Calculated properties

- the reaction SiH3CH3* → SiH2CH3* + H* on Ni-terminated δ-Ni2Si(100) (axes b < a < c) precovered with 2.9 CH2CHCH2 per nm², 1.05 nm² cell: r2SCAN+rVV10//rev-vdW-DF2 (remark: not checked against measurements; the layer rearranges into a higher form than its reference, and a lower one may exist) energy of reaction with all species adsorbed separately -0.19 eV
- cubic Ge in Fd$\bar{3}$m, no. 227, N on Ge's site at the 90° Shockley partial, Burgers vector 1/6⟨112⟩, line along ⟨110⟩, glide plane (111), core structure: glide set, with the double-period reconstruction, one defect per 16.1 Å of line: dielectric-dependent r2SCAN hybrid on r2SCAN geometries (remark: the same calculation in r2SCAN missed its lab check in Si; an electronic state is unsure) defect–dislocation binding energy for q = -1, positive for attraction 1.32 eV
- interstitial H near the interface of Al2O3 on 4H-SiC(0001), 4.6 Å into the amorphous Al2O3 from interface 2, the C face, (000-1), of 4H-SiC against Al2O3, bonded to 1 O at charge +1, bonded to 1 O at charge -1: r2SCAN (remark: one site in one model; shallow levels aren't counted; includes a wider rearrangement of the stack; involves a charge that breaks a bond of the interface's own; the H stays a proton, with its electrons on the stack's own atoms; its depth differs with its charge) most stable defect charge state at the valence-band edge of 4H-SiC 1 e, stable defect charge in the n-type limit (E$_F$ = E$_{CBM}$) of 4H-SiC -1 e
- the reaction Al(N(CH3)2)2* + ZrI4* → Al(N(CH3)2)2I* + ZrI3* on Al-terminated D023-ZrAl3(110): RPBE//rev-vdW-DF2 (remark: this method puts whole depositions too far uphill) energy of reaction with all species adsorbed separately 0.18 eV
- monoclinic HfO$_2$ in P2$_1$/c, no. 14, carbon–vacancy complex (C$_{\mathrm{O}}$–Va$_{\mathrm{O}}$), on the O site with 3 Hf neighbours at a mean 2.08 Å and the O site with 3 Hf neighbours at a mean 2.08 Å, net spin 1 μB at charge +3 and 0 μB at charge +2, in a metastable form at charge +2: DD-r2SCAN (remark: it has rearranged away from the named sites; one charge is never the lowest (negative U); the host also self-traps holes; such values missed their lab check) PL band width W(0 K) for hole capture by the +2 state 0.53 eV
- the gas-phase dissociation SiH(NMe2)3⁺ → SiH(NMe2)2 + NMe2⁺ (rearranged): ωB97M-V//ωB97X-D3(BJ) (remark: not checked against measurements) dissociation energy at 0 K 2.53 eV
- the aqueous cleavage of the Si-O bond of Si(OSiH3)(CH3)2-OSiH3 (a cluster model of a low-k organosilicate) by H2F3⁻, 3 further explicit waters, etchant at 1 mol/L, an alternative to the lowest path found, associative path: PBE0-D3(BJ)/SMD//B3LYP-D4 (remark: this method missed its lab check) ΔG‡ at 25 °C (maximum rise in G from the reactants or any prior minimum) 83.7 kJ mol⁻¹
- α-Al$_2$O$_3$ in R$\bar{3}$c, no. 167, aluminum-site silver (Ag$_{\mathrm{Al}}$), charge 0, spin 1, about C3 symmetry, nucleus: Al with 6 O at 1.82 to 1.99 Å, 3.25 Å from the atom with the most spin, mean of 3 alike: DD-PBE0 on HSE06 geometries integrated spin magnetization in the atom's Voronoi volume 0.000 electrons
- ordered Hf$_{0.5}$Zr$_{0.5}$O$_2$ in Pc, no. 7, zirconium-site yttrium (Y$_{\mathrm{Zr}}$), polar orthorhombic phase, Hf and Zr in alternate (001) planes, charge +1, spin 1, about C1 symmetry, nucleus: Zr with 7 O at 2.08 to 2.19 Å, 2.13 Å from the atom with the most spin: PBEsol on HSE06 geometries (remark: a lower, rearranged state exists; the isotropic part lacks core polarization) axial hyperfine parameter b of ⁹¹Zr (defined by A∥ = a + 2b) -0.30 MHz
- wurtzite AlN with Zn on 25% of the cation sites and Ge on 25% of the cation sites, stress-free, one quasi-random Al24Zn12Ge12N48 cell, uniform polarization reversal through the layered hexagonal structure: LDA (remark: the same calculation in r2SCAN+rVV10 missed its lab check; real films switch at far lower fields) forward-switching intrinsic E$_c$, from the steepest gradient of the energy–polarization path 39.2 MV/cm, intrinsic coercive field from max. dE/dP along the path, backward switching 36.9 MV/cm
- 4H-SiC(000-1), with one H on each top C atom, after adsorbing 6.1 HF per nm², reaction HF(g) → HF(surface, split or whole), 0.98 nm² cell: RPA@PBEsol//r2SCAN+rVV10 (remark: r2SCAN+rVV10 missed its lab check on metals; a rebuilt layer, which a real surface needn't reach; on the hexagonally stacked one of this polytype's two terraces) integral reaction energy at this coverage, averaged from zero coverage -1.14 eV
- amorphous indium-gallium oxide (1:1 In:Ga), H atom (neighbours Ga at 1.62 Å (which has 4 O), In at 2.04 Å (5 O); nearest O at 2.41 and 2.42 Å) at interstitial H (charge -1; as H on metal; nearest metals Ga at 1.6 Å, In at 2.0 Å, Ga at 2.7 Å, In at 2.7 Å and Ga at 3.3 Å): LAK on r2SCAN geometries (remark: such values missed their lab check, which had only other elements; a learned potential made the glass; usually not the lowest form at this charge) ²H NMR quadrupolar coupling parameter C_Q 0.084 MHz, quadrupolar asymmetry parameter η$_Q$ 0.17
- amorphous indium-gallium oxide (3:1 In:Ga), Ga atom (bonded to 5 O; to 6 O without the defect; 2.27 Å from the defect) at an O vacancy (charge +2; the missing O was bonded to 2 In and 1 Ga; nearest metals In at 2.3 Å, Ga at 2.3 Å, In at 2.4 Å, Ga at 3.2 Å and In at 3.4 Å): r2SCAN (remark: not checked against measurements; a learned potential made the glass; includes a lasting rearrangement of the glass; without the cell's charged background, about 0.2 eV higher per unit of positive charge; with the core hole its sign may differ) ΔE$_B$(Ga 1s, initial state) with respect to the pristine-film Ga average 0.26 eV, defect-induced initial-state shift in the Ga 1s binding energy of the same atom 0.53 eV
- α-cristobalite SiO2(101) with 4.9 single silanols per nm², band of the symmetric C-H stretch of CH3 bonded to C (2 modes per cell) at the reacting site after the step O-SiMe3* + AlMe2(OiPr) → O-AlMe(OiPr)* + SiMe4 (earlier: SiMe3(NMe2) binds at O-H and loses NMe2 as HNMe2), 1.6 nm² cell: r2SCAN+rVV10 (remark: such values missed their lab check in r2SCAN+rVV10; the product may have lower forms) intensity-weighted average harmonic wavenumber 3014 cm-1, anharmonic wavenumber estimated from a Morse potential 2887 cm-1, ω$_{harm}$ (D in place of H) 2165 cm-1
- niobium substituted for one silicon atom 2.6 Å beneath the silicon-terminated (011) surface of RhSi with the MnP-type structure, axes b < a < c: RPBE on rescaled rev-vdW-DF2 geometries (remark: the same calculation in rev-vdW-DF2 missed its lab check on pure metals; reference state: a whole plane shifted sideways, so it may depend on the slab's size) E$_{seg}$ (vs. equivalent site 4.2 Å deep, negative when this site is preferred) -0.78 eV
- NbSi2 in P6222, W migration by the vacancy mechanism, on Nb's site, paired with a vacancy of Nb: r2SCAN tungsten Bader net charge in the minimum-energy state 0.17 e, μ(W) in the lowest-energy state 0 Bohr magnetons, defect-induced volume change upon relaxation, lowest-energy state -8.7 Å3, closest W-Si contact in the lowest-energy structure 2.57 Å, closest W-Nb contact in the lowest-energy structure 3.22 Å
- solid Os(C17H29)(CO)2H (C17H29 has SMILES CC(C)c1c[c-](C(C)C)c(C(C)C)c1C(C)C), molecular crystal, space group C2/c, 4 formula units per primitive cell, hypothetical packing copied from the Ru analogue, an ordered model of a disordered crystal: rev-vdW-DF2 (remark: this method missed its lab check on differences between like compounds; probably too high, as the crystal has no thermal expansion or disorder) S$_{gas}$ − S$_{solid}$ at 298 K and 1 bar 239 J/(mol K)
- Al-doped Σ3 (111)[1$\bar{1}$0] symmetric tilt grain boundary in bcc W, most stable interstitial site, one solute atom per 0.70 nm²: r2SCAN (remark: this method missed its lab check) ΔE$_{seg}$ (bulk W substitutional reference, negative = exothermic segregation) -0.32 eV
- reaction Ru(EtCp)2* → Ru(cyclo[C(CH2CH3)CCHCHCH])(EtCp)* + H* on Ru(10-15) precovered with 11.8 H per nm², 1.69 nm² cell: RPBE//rev-vdW-DF2 (remark: an adsorbate's ring lies on the surface, and has nearly left its metal; an adsorbed state may be short-lived; the reactant is unbound in this method, so this means little) activation energy from the adsorbed reactant 1.17 eV
- rutile SnO2 in P42/mnm, Ca on Sn's site, net spin 2 μB at charge 0 and 1 μB at charge -1: DD-r2SCAN (remark: the carrier changes its orbital on the way; from an extrapolated curve; such barriers missed their lab check, and real ones can be far lower) classical e⁻ capture barrier (CCD curve crossing, q$_{initial}$ = 0) 0.20 eV, classical hole-capture energy barrier from the crossing of the configuration-coordinate curves, initial charge -1 0.02 eV
- InP, beryllium–vacancy complex (Be$_{\mathrm{In}}$–Va$_{\mathrm{In}}$), in the lowest form on its migration path: HSE06 (remark: the pair may not be bound; the same calculation in r2SCAN missed its lab check) min eig(P$_{ij}$), elastic dipole tensor, q = -4, E$_F$ − E$_{VBM}$ = 0 (positive for expansion) -17.7 eV, middle eigenvalue of the elastic dipole tensor, charge state -4, E$_F$ at the valence band maximum (positive for lattice expansion) -16.9 eV, elastic dipole tensor, max. principal value (q = -4, E$_F$ at VBM, > 0 for expansion) -15.4 eV
- first intermediate in the aqueous cleavage of the B-O bond of B(OH)2-OSi(OH)3 (a cluster model of borosilicate glass) by OH⁻, 6 further explicit waters, etchant at 1 mol/L, associative path; at this point: adduct: B3LYP-D4/C-PCM internuclear distance of the scissile B–O bond to the leaving group 1.436 Å
- GaAs, gallium-site gold (Au$_{\mathrm{Ga}}$), charge 0, spin 1, about C3v symmetry, nucleus: Ga with 4 As at 2.45 to 2.47 Å, 3.99 Å from the atom with the most spin, mean of 6 alike: r2SCAN on HSE06 geometries (remark: the ground state is unsure; sensitive to the k-mesh; the isotropic part lacks core polarization; in a test radical the isotropic part was over 25% off the all-electron value) gallium-69 contact hyperfine constant -2.37 MHz, Ga-69 dipolar hyperfine constant A$_{dip}$ (A∥ = A$_{iso}$ + 2A_dip) 2.63 MHz
- hydroxylated monoclinic ZrO$_2$(001) surface (7.5 bridging OH/nm²), N atom (in C6H18HfN3; bonded to 2 C and Hf; one of 2 alike) of the adsorbed product of the step O-H* + Hf(NMe2)4 → O-Hf(NMe2)3* + HNMe2, coverage 0.93 per nm²: r2SCAN ΔSCF on r2SCAN+rVV10 geometries (remark: its lab check passed, but had no case like this; the product may have lower forms) N 1s binding energy (referenced to the vacuum level of the adsorbate-free surface, calibrated to one measured line) 402.28 eV
- Cl-passivated Ge(001)-(2×1), neutral S atom on Ge's site, 1.28 nm² cell: rev-vdW-DF2//r2SCAN+rVV10 (remark: r2SCAN+rVV10 missed its lab check) ΔE(9→2), negative when favorable -0.46 eV, ΔE$_{seg}$ (L9 → L4, sub-dimer-row site), <0 favourable -0.05 eV, segregation energy from the ninth to the sixth atomic layer, negative if favourable -0.03 eV, E$_{seg}$ from the 9th to the 1st (top) atomic layer with that site's Cl going to the gas as ½ Cl$_2$, negative if favorable 0.15 eV
- gaseous Mg(NHMe)2, name: bis(methylamido)magnesium: G0W0@ωB97X-D3(BJ)//ωB97X-D3(BJ) binding energy of occupied level 1 counted down from the HOMO, degenerate levels counted once 8.2 eV
- tetragonal SrTiO$_3$ in I4/mcm, no. 140, titanium-site ruthenium (Ru$_{\mathrm{Ti}}$), charge +2, spin 1, about C1 symmetry, nucleus: Sr with 12 O at 2.65 to 2.86 Å, 3.4 Å from the atom with the most spin: DD-PBE0 on HSE06 geometries (remark: some of the distortion may be the host's own) C$_Q$(⁸⁷Sr) 10.5 MHz, integrated spin magnetization in the atom's Voronoi volume 0.002 electrons
- clean GaSb (110), reaction Si2H6(g) → SiH3* + SiH3* (dissociative adsorption; SiH3 goes to the Sb atom and SiH3 to the Ga atom) at two bonded surface atoms (bare Ga and bare Sb), 1.58 nm² cell: r2SCAN+rVV10 (remark: not checked against measurements) ΔE$_{ads}$ before reaction (negative if bound) -0.56 eV, reaction energy ΔE, separated reactants → product -0.85 eV
- orthorhombic (Pca2_1) Hf$_{0.5}$Zr$_{0.5}$O$_2$(001) ferroelectric capacitor with O-terminated IrO$_2$(100) electrodes at zero bias, 8 cation planes thick, ordered alloy, rutile IrO2 strained to fit the film, abrupt single-domain model, polarization counted from cubic fluorite, with 1 O added for each outermost cation at its top interface, at the top electrode: r2SCAN+rVV10 (remark: this method missed its lab check; carriers spilled into the film in r2SCAN+rVV10, so barriers and fields reflect a pinned band edge, not the interface; includes any change in the interface's bonding) Δφ$_{Bn}$ on switching P from pointing toward the electrode to pointing away from it -1.21 eV, eff. screening length -0.115 Å
- Al(CH$_3$)$_2$Cl* → Al(CH$_3$)$_2$* + Cl* elementary reaction on Al-terminated Al$_3$Ta ((110) facet) with an Cl precoverage of 8.6 per nm², 1.4 nm² cell: harmonic transition-state theory on r2SCAN+rVV10//rev-vdW-DF2 (remark: the same calculation in rev-vdW-DF2 missed its lab check on clean surfaces' barriers; the surface itself rearranges; an adsorbed state may be short-lived; the layer has a lower arrangement that the search missed; the layer rearranges into a higher form than its reference, and a lower one may exist; may include a further rebuilding of the surface; may be too fast, as any rise to the separated fragments isn't counted; the reactant is unbound in this method, so this means little) log10(k$_1$/s⁻¹), forward step, T = 200 °C 0.7, log10(k$_1$/s⁻¹), forward step, T = 300 °C 3.1, log10(k$_1$/s⁻¹), forward step, T = 400 °C 4.8
- Co(acac)3 adsorbed on Co/Si-terminated CoSi(100) precovered with 14.1 Si per nm², 1.56 nm² cell, acac: acetylacetonate: rev-vdW-DF2 (remark: the surface itself rearranges) net atoms-in-molecules (AIM) charge of the adsorbate -1.65 e, Δφ on adsorption -0.90 eV, highest harmonic vibrational frequency of the adsorbate 3102 cm-1
- Si, sulfur at a substitutional site (S$_{\mathrm{Si}}$), charge +1, spin 1/2, about Td symmetry, nucleus: Si with 4 Si at 2.35 to 2.36 Å, 4.5 Å from the atom with the most spin, mean of 6 alike: PBEsol on HSE06 geometries integrated spin magnetization in the atom's Voronoi volume 0.001 electrons